DFT results

compound & symmetry & case & method & remark & result \\
\hline
monoclinic ZrO2 & P21/c & Tc on Zr's site, net spin 2 μB at charge -3 and 1 μB at charge -4, in a metastable form at charge -3 & hybrid DFT (HSE06) & one charge is never the lowest (negative U); the host also self-traps holes; such energies were too low in their lab check & vertical transition energy for radiative hole capture, initial charge state -4 3.34 eV \\
4H-SiC & P63mc & N on C's site next to a vacancy of C, on the hexagonal site of C and the quasi-cubic site of C, net spin 0 μB at charge +3 and 1 μB at charge +2, in a metastable form at charge +2 & DD-r²SCAN & the pair isn't bound at some charges; such values missed their lab check & vertical emission energy for radiative capture of an electron by the defect in charge state +3 1.69 eV; vertical absorption energy for exciting an electron from the defect at charge +2 to the conduction band 2.88 eV; vertical transition energy for radiative hole capture, initial charge state +2 0.63 eV; vertical valence-band-to-defect transition energy, initial charge +3 1.82 eV \\